rev-vdW-DF2 predicts that CH2CHCHCH on Ru(10-11) has a net Bader charge of the adsorbate of -0.65 e, a ΔΦ (after minus before adsorption) at one adsorbate per 0.93 nm² of -0.69 eV and a largest harmonic frequency of the adsorbed species of 3011 cm^-1.